Computed values

r2SCAN+rVV10 gives Tl2MgTe2 in Ibam a m_h* along a of 0.47 m_e, an effective hole mass parallel to b of 0.66 m_e and a hole effective mass along [001] of 4.2 m_e.
r2SCAN+rVV10 gives tribromofluoromethane in Pnma an effective hole mass parallel to b of 1.6 m_e, a m_h* along a of 9.2 m_e and a hole effective mass along [001] of 12 m_e.
r2SCAN+U gives LaMnTeO6 in C2/c a hole mass 31° off [10−1] of 1.9 m_e, a hole mass 5° off [101] of 5.6 m_e and an effective hole mass parallel to b of 11 m_e.
r2SCAN+U+rVV10 gives CdMn2Br6 in C2/m an effective hole mass parallel to b of 0.65 m_e and a m_h* along a of 24 m_e.
r2SCAN+rVV10 gives C24H26O6S2 in P-1 a hole effective mass at 2° from the b axis of 2.1 m_e.
r2SCAN+rVV10 gives Ag2HgF6 in P-1 a m_h* (9° from a) of 0.84 m_e, a hole effective mass at 18 degrees from the direction perpendicular to the ab plane of 4.5 m_e and a hole effective mass m_h* at 9° from the b* axis of 37 m_e.
r2SCAN+rVV10 predicts that C13H15BrO3 in P21 has an effective hole mass parallel to b of 4.0 m_e and a m_h* along [101] of 14 m_e.
r2SCAN+rVV10 predicts that CsSnI2Br perovskite in P4/mmm has a hole effective mass in the ab plane of 0.033 m_e and a hole effective mass along [001] of 0.070 m_e.